Simulation summary

[r2SCAN+rVV10] clean w-ZnO(10-10), etch step COF2(g) → COF (on 1 O and 1 Zn) + F (on 2 Zn) (COF2 breaking its C-F bond), cell area 1.34 nm² (remark: the saddle covers only a later part of the step; charges from the smooth valence density): q_Bader(TS) summed over the atoms from the gas = -0.24 e
[r2SCAN] B-substituted wurtzite AlN (4.17% cation-site substitution), (0001) monodomain film, in-plane biaxial strain +1%, a single quasi-random Al46B2N48 configuration (remark: the same calculation in r2SCAN+rVV10 missed its lab check): d33,eff of a clamped film along the film normal = 4.48 pm/V
[transition-state theory on r2SCAN+rVV10] bare Ru(0001), reaction [C6H13S]* + HfCp(NMe2)3 → NMe2* + [C6H13S]Hf(C5H5)(NMe2)2 (HfCp(NMe2)3 = (cyclopentadienyl)tris(dimethylamido)hafnium) at a full inhibitor layer of hexanethiol (bound by HexSH → C6H13S* + ½ H2; 5.7 per nm²), less one molecule per cell,, 1.57 nm² cell, gas at 10 Pa (remark: not checked against measurements; from a constrained structure, not a true saddle; the final products' energy is unknown; with estimated vibrations): log10(r_net / s⁻¹) per site at 150 °C, competing reactions neglected = -66.6, log10(r_net / s⁻¹) per site at 250 °C, competing reactions neglected = -55.2, log10(r_net / s⁻¹) per site at 350 °C, competing reactions neglected = -47.4
[DLPNO-CCSD(T)/CBS//B3LYP-D4 plus ωB97M-V/SMD solvation] breaking of the silicon-silicon bond in Si(SiH3)2(OH)-SiH3 (a molecular model of silicon) by the HF2⁻ ion in water, 2 additional explicit water molecules, 1 M etchant, associative mechanism (remark: this method missed its lab check; in ωB97M-V/SMD it lies below a neighboring minimum, so is no barrier from that side): relative Gibbs energy of the third transition state (hydrogen transfer, 25 °C, separated reactants = 0) = 69.3 kJ/mol
[ωB97M-V//ωB97X-D3(BJ)] gaseous HfCl2(dmp), name: dichloro(3-dimethylaminopropyl)hafnium (remark: not checked against measurements): adiabatic ionization potential = 5.19 eV
[optB88-vdW on rev-vdW-DF2 geometries] (0001)-oriented alpha-quartz SiO2 substrate with 9.7 geminal surface hydroxyls per nm², ordered monolayer of the silanetriol C10H7F17O3Si (O-H* + R-Si(OH)3 → O-Si(OH)2R* + H2O, R = 1H,1H,2H,2H-perfluorodecyl), molecules packed at 3.25 per nm², 2 to a cell (remark: not checked against measurements; the silanes aren't cross-linked): energy change per molecule on reaction of the gas with the uncoated surface (negative if energy is released) = -1.40 eV
[rev-vdW-DF2] F adatom overlayer on Al/Ni-terminated NiAl(110), supercell area of 0.94 nm² (remark: not checked against measurements; lies above a mixture of thinner and denser layers in rev-vdW-DF2): mean reaction energy per adsorbate for forming the adlayer from F2(g), at 4.3 nm⁻² = -3.79 eV, mean reaction energy per adsorbate for forming the adlayer from F2(g), at 6.4 nm⁻² = -3.74 eV, mean reaction energy per adsorbate for forming the adlayer from F2(g), at 8.5 nm⁻² = -3.75 eV, mean reaction energy per adsorbate for forming the adlayer from F2(g), at 10.7 nm⁻² = -3.76 eV
[PBE0-D3(BJ)/SMD//B3LYP-D4 with 12 explicit outer waters] reaction [CrCl4(H2O)2]⁻(aq) ⇌ [CrCl4(OH)(H2O)]²⁻(aq) + H⁺(aq) (remark: the same calculation in ωB97M-V/SMD missed its lab check; the method's mean absolute error on like measurements is 2.2 log units): acid ionization constant (pK_a) at 25 °C = 8.7